{"formula": "HfZrCN", "sg": "P4/mmm", "xc": "GGA-PBEsol", "electronic DOS in a window of about ±0.2 eV centered on the Fermi energy [states/eV per atom]": 0.238, "average Fermi velocity [10⁵ m/s]": 8.455}